DFT results

Task: estimate the r²SCAN+rVV10 result for hexagonal I3 Mo1 Ne1 [P6̄, No. 174].
Answer: ΔHf -0.27 eV/atom

Q: What does GGA-PBE give for monoclinic Al7 Ce2 Cu8 Li2 [C2/m, No. 12]?
A: The largest site-resolved magnetic moment is 0.51 Bohr magnetons, the saturation magnetic polarisation Js is 0.00 T, the absolute value of the spin polarization at EF is 0.0 % and the energy of the lowest non-ferromagnetic order relative to the ferromagnetic state is -1 meV per magnetic atom.

Task: estimate the r2SCAN meta-GGA result for tetragonal La2 Mg1 Ni2 [P4/mbm, No. 127].
Answer: incompressibility 57 GPa

Task: estimate the GGA-PBE result for orthorhombic Ru3 Ta2 V1 [Cmmm, No. 65].
Answer: average volume per atom 15.3 A^3/atom

Q: What does r²SCAN+rVV10 give for cubic Li2 Pt1 Sn1 [F4̄3m, No. 216]?
A: The theoretical density is 8.78 g/cm³, the energy relative to the most stable decomposition products is -59 meV per atom, the cohesion energy is 3.88 eV/atom and the N(EF) is 0.32 per eV per atom.

Task: estimate the r²SCAN+rVV10 result for monoclinic Na1 S2 V1 [Cm, No. 8].
Answer: theoretical density 3.25 g/cm³, energy relative to the most stable decomposition products -54 meV per atom and cohesion energy 4.40 eV/atom

Q: What does r²SCAN+rVV10 give for orthorhombic Bi2 Ca1 Te4 [Pnma, No. 62]?
A: The theoretical density is 6.66 g/cm³, the energy relative to the most stable decomposition products is 78 meV per atom and the cohesion energy is 3.14 eV/atom.

Task: estimate the r²SCAN+U result for MnZr2Cl6 [P-3m1].
Answer: total magnetic moment per atom 0.00 μB per atom

Task: estimate the HSE06 hybrid DFT result for hexagonal Rb1 Sb1 Sn1 [P6₃mc, No. 186].
Answer: theoretical minimum direct band gap 0.69 eV

Q: What does r²SCAN+U give for Y2Cr3O12 [C2] (element: Li)?
A: The mean binding energy of lithium in the interstices is 2.87 eV/atom, the average open-circuit voltage (OCV) for Li insertion is 2.87 V, the volume expansion upon Li insertion is 0.0 %, the moles of Li atoms taken up per mole of host formula units is 2 and the E_hull of the Li-filled phase (that phase excluded from the hull) is 98 meV per atom.

Q: What does GGA-PBE give for tetragonal B1 Gd1 Ru4 Si3 [P4/nmm, No. 129]?
A: The ΔHf is -0.64 eV/atom.

Q: What does HSE06 hybrid DFT give for BiBO3 [R3]?
A: The theoretical E_gap is 3.75 eV.

Q: What does r²SCAN+rVV10 give for RbLu2F7 [Pmmn] (gap: HSE06, wavelength: 589, thickness: 500)?
A: The theoretical Kane energy at the minimum direct band gap is 0.84 eV.

Q: What does r2SCAN meta-GGA give for Tl2FeVS4 [P4222]?
A: The theoretical E_gap is 0.68 eV.

Task: estimate the r2SCAN meta-GGA result for MgZrSi [P4/nmm].
Answer: ΔHf -0.51 eV/atom

Q: What does an optimally tuned hybrid (PBE-based) give for monoclinic O6 W1 Y2 [P2/c, No. 13]?
A: The tuned short-range Fock exchange fraction α is 25.7 % and the spread of the Wannier function used for tuning is 1.22 Å².